First-principles data

The point defect v_Co^0 (site 2 of 2) in CsCo3O6 (#12) (cell size N_atoms = 30) was studied in LDA (remark: doubtful: the smearing may have much effect on the result), where its spin polarisation near the Fermi level equals -23.26 %, its net spin moment of the cell equals 4.898 μB and its largest spin moment on one atom equals 0.468 μB.
Within HSEsol, the point defect Cr_Al in MnAl12 (#204) (site fraction 1/24) is found to have a spin polarisation near the Fermi level of -17.45 % and a largest spin moment on one atom of 3.686 μB.
Within r²SCAN, a substitutional vanadium impurity at the Ta site in a sheet of TaW2S4Se2 (site fraction 1/5) is found to have a spin polarisation near the Fermi level of -3.83 % and a largest spin moment on one atom of 0.943 μB.
Within r²SCAN, Co substituting for Fe in RbFe2Te3 (C2221) (1 in 8) is found to have a spin polarisation near the Fermi level of 10.44 %, a net spin moment of the cell of 1.081 μB and a largest spin moment on one atom of 3.303 μB.
Within PBEsol, a (111)-oriented film of CmPd3 (roughly 7 Å in thickness, lead in place of the outermost curium) is found to have a spin polarisation near the Fermi level of -1.11 % and a largest spin moment on one atom of 6.557 μB.
a CoPtNi2(100) slab (#139) (5.4 Å slab) was studied in PBEsol, where its spin polarisation near the Fermi level equals -69.92 % and its largest spin moment on one atom equals 1.969 μB.
Co2PtNi3 (#166) was studied in HSE06 (remark: doubtful: the cells may be in different spin or electronic states, so their differences needn't come from the stated change), where its spin polarisation near the Fermi level equals -50.05 % and its largest spin moment on one atom equals 2.199 μB.
Within HISS, Fe substituting for Pd in Pd2In3 (P-3m1) (1 in 12) is found to have a spin polarisation near the Fermi level of 4.52 %, a net spin moment of the cell of 2.717 μB and a largest spin moment on one atom of 2.959 μB.
The point defect v_Ca^0 in BaCaCuBiO5 (#99) (cell size N_atoms = 36) was studied in r2SCAN+rVV10 (remark: doubtful), where its spin polarisation near the Fermi level equals -13.99 %, its net spin moment of the cell equals 1.376 μB and its largest spin moment on one atom equals 0.239 μB.
Zr substituting for Ba in cubic BaFeO3 (Pm-3m) (1 in 8) was studied in PBEsol (remark: doubtful), where its spin polarisation near the Fermi level equals -36.79 %.
Within PBEsol, a (101)-oriented film of CrAl4 (~12 Å thick ({215} of the parent tetragonal lattice), outermost Al replaced by Au) (remark: doubtful) is found to have a spin polarisation near the Fermi level of -9.70 %.
a HoAu2In(110) slab (#225) (4.9 Å slab) was studied in PBEsol, where its spin polarisation near the Fermi level equals -73.76 % and its largest spin moment on one atom equals 3.457 μB.
Within HSE06, Ge substituting for V in B2 VRu (Pm-3m) (25% Ge) is found to have a spin polarisation near the Fermi level of 83.22 %, a net spin moment of the cell of 2.917 μB and a largest spin moment on one atom of 1.358 μB.
a Co2NiCu3(11-20) slab (#156) (4.9 Å slab) was studied in r²SCAN (remark: doubtful), where its spin polarisation near the Fermi level equals -43.28 %.
a NdNi2Sb2(100) slab (#129) (4.4 Å slab) was studied in PBEsol, where its spin polarisation near the Fermi level equals 55.35 %.
The point defect Sn_Ir^0 in Sc3Ir2CoSn3 (#189) (cell size N_atoms = 27) was studied in PBEsol, where its spin polarisation near the Fermi level equals -3.28 %, its net spin moment of the cell equals 0.675 μB and its largest spin moment on one atom equals 0.375 μB.